DFT results

Crystal	System	Method	Remark	²⁷Al principal hyperfine constant Aii (smallest in magnitude) [MHz]	Intermediate-magnitude principal component of A(²⁷Al) [MHz]	²⁷Al principal hyperfine constant Aii (largest in magnitude) [MHz]
wurtzite aluminum nitride	Ti_{Al}–Zr_{Al} center, charge 0, spin 1, about Cs symmetry, nucleus: Al with 4 N at 1.83 to 1.90 Å, 3.23 Å from the atom with the most spin, mean of 2 alike	HSE06	the ground state is unsure; the isotropic part lacks core polarization	13.7	14.1	17.2
θ-alumina	F_{O}–F_{O} center, charge -1, spin 1/2, on the O site with 3 Al at a mean 1.83 Å and the O site with 3 Al at a mean 1.79 Å, about C1 symmetry, nucleus: Al with 5 O at 1.88 to 2.04 Å, 2.86 Å from the atom with the most spin	HSE06	the isotropic part lacks core polarization	538	538	599